{"compound": "Ag2Fe2B2O7", "space_group": "Cc, #9", "method": "r²SCAN", "net magnetization [μB per atom]": 0.00}
{"compound": "YFeCu", "space_group": "Imma", "system": "+2% biaxial strain in the (001) plane", "method": "GGA-PBEsol", "net magnetization [μB per atom]": 0.48}
{"compound": "BaMnSb2", "space_group": "I4/mmm, #139", "system": "+2.4% biaxial strain in the (100) plane", "method": "LDA", "net magnetization [μB per atom]": 0.00}
{"compound": "Fe3Co2", "space_group": "I4/mmm, #139", "system": "+2.25% biaxial strain in the (001) plane", "method": "GGA-PBE", "remark": "doubtful", "net magnetization [μB per atom]": 1.42}
{"compound": "CuCrO2", "space_group": "C2/m", "system": "-0.5% biaxial strain in the (001) plane", "method": "GGA-PBEsol", "net magnetization [μB per atom]": 0.00}
{"compound": "full-Heusler CrRu2Al", "space_group": "Fm-3m", "method": "SCAN", "remark": "not the ground state", "net magnetization [μB per atom]": 0.28}
{"compound": "crednerite CuMnO2", "method": "GGA-PBE", "remark": "doubtful: the smearing may have much effect on the result", "net magnetization [μB per atom]": 1.00}
{"compound": "Fe4Co5Ni", "space_group": "P4/mmm, #123", "system": "-1.5% uniaxial strain along [100]", "method": "r²SCAN", "net magnetization [μB per atom]": 2.12}
{"compound": "MnNi3O4", "space_group": "P2/m, #10", "system": "+2% biaxial strain in the (001) plane", "method": "GGA-PBE", "net magnetization [μB per atom]": 0.00}
{"compound": "NaV2O5", "space_group": "Pmmn", "system": "started as Pmmn", "method": "r²SCAN+rVV10", "net magnetization [μB per atom]": 0.12}
{"compound": "CrZrCN", "space_group": "R3m, #160", "system": "-0.5% biaxial strain in the (0001) plane", "method": "GGA-PBEsol", "remark": "not the ground state", "net magnetization [μB per atom]": 0.53}
{"compound": "FePdCo2", "space_group": "I4/mmm, #139", "method": "GGA-PBEsol", "net magnetization [μB per atom]": 1.60}
{"compound": "K2AgCoF6", "space_group": "Fm-3m", "system": "-0.5% biaxial strain in the (001) plane", "method": "GGA-PBEsol", "remark": "doubtful: the cells may differ in a second way, such as a distortion that only some of them made, so their differences needn't come from the stated change", "net magnetization [μB per atom]": 0.33}
{"compound": "MnFeAl4O8", "space_group": "I-4m2, #119", "method": "r²SCAN", "net magnetization [μB per atom]": 0.07}
{"compound": "RuCu2", "space_group": "Fm-3m, #225", "method": "GGA-PBE", "net magnetization [μB per atom]": 0.60}
{"compound": "FePt2Ni", "space_group": "Cmmm, #65", "system": "+2% biaxial strain in the (001) plane", "method": "GGA-PBEsol", "net magnetization [μB per atom]": 0.00}
{"compound": "LaMnPO", "space_group": "P4/nmm, #129", "system": "at 4 GPa", "method": "SCAN", "net magnetization [μB per atom]": 0.00}
{"compound": "Li3Cr2Zn3", "space_group": "P4mm, #99", "system": "+1.5% biaxial strain in the (001) plane, other dimensions held", "method": "LDA", "net magnetization [μB per atom]": 0.96}
{"compound": "Ba2AsVO6", "space_group": "P4/mmm, #123", "method": "GGA-PBE", "net magnetization [μB per atom]": 0.02}
{"compound": "Pb2ZrRuO6", "space_group": "Amm2, #38", "method": "MS2", "net magnetization [μB per atom]": 0.20}
{"compound": "BFO", "space_group": "R3c, #161", "system": "-0.5% biaxial strain in the (0001) plane", "method": "GGA-PBEsol", "remark": "not the ground state", "net magnetization [μB per atom]": 0.63, "experimental value": "BiFeO3 (perovskite): saturation moment per atom 0.01 μB (in a saturating field, 5 K, weak ferromagnetism of canted antiferromagnet, epitaxial film, SQUID magnetometry)"}
{"compound": "Fe3CoPt3Ni5", "space_group": "Pmm2, #25", "system": "+3% biaxial strain in the (001) plane", "method": "r²SCAN", "net magnetization [μB per atom]": 1.37}
{"compound": "Lu2MnCrC4", "space_group": "Pmmn", "method": "GGA-PBE", "net magnetization [μB per atom]": 0.00}
{"compound": "Cr3Fe3Sn2", "space_group": "P-6m2, #187", "method": "WC", "net magnetization [μB per atom]": 0.89}